compound	symmetry	system	functional	remark	maximum zone-center phonon frequency (no LO-TO splitting) [cm-1]
YScCu2Ga2	P-3m1	-	DFT (PBEsol)	without LO-TO splitting	243
TaTiMo2	Cmmm	-	EAM (force field)	without LO-TO splitting	273
GaBAs2	R3m	at 7.5 GPa	HSE06 hybrid DFT	without LO-TO splitting	700
WNbFe	Imma	-	PET-OMat-S (machine-learned potential)	without LO-TO splitting	381
Rb2Na2HfS4	C222	-	r2SCAN meta-GGA	without LO-TO splitting	374
CdZn3Se2Te2	Pm	-3.6% biaxial strain in the (010) plane, other dimensions held	Stillinger-Weber (force field)	without LO-TO splitting	325
Mg4MnSe2Te3	Imm2	-	r2SCAN meta-GGA	not the ground state; without LO-TO splitting	303
Sc2BN3	C2/m	-	PET-OMAD-S (machine-learned potential)	without LO-TO splitting	1038